| Compound | Symmetry | Theory | Remark | Formation energy per atom [eV atom⁻¹] |
|---|---|---|---|---|
| Cu6TaVTe8 (copper tantalum vanadium telluride) | P-4m2 | MACE-MPA-0 (machine-learned potential) | - | -0.28 |
| Ba2CoOsO6 | Fm-3m | DFT (PBEsol) | not the ground state | -1.89 |
| Rb2NbBr6 (rubidium niobium bromide) | C2/m | MACE-MPA-0 (machine-learned potential) | - | -1.49 |
| SnWS3Se | Pm | HSE06 hybrid DFT | doubtful: it includes the strain energy of another functional's geometry | -0.34 |
| Li7Nb12S24 (lithium niobium sulfide) | P-1 | r2SCAN meta-GGA | - | -1.44 |
| Zr3NbMg2C2 | P-6m2 | DFT (PBEsol) | - | -0.46 |
| CrMn2 | Fd-3m | r2SCAN meta-GGA | - | 0.54 |
| AlInS2Se | Cmc21 | r2SCAN meta-GGA | doubtful: it includes the strain energy of another functional's geometry | -0.97 |
| Ta2SiC | P63/mmc | DFT-LDA | - | -0.60 |
| Pt2TiSe3Te3 | P31m | rev-vdW-DF2 | - | -0.48 |
| Cd7In3O2 (cadmium indium oxide) | Cmmm | DFT (PBEsol) | - | -0.18 |
| Fe3Al2 | Fdd2 | OFR2 | doubtful: it includes the strain energy of another functional's geometry | -0.18 |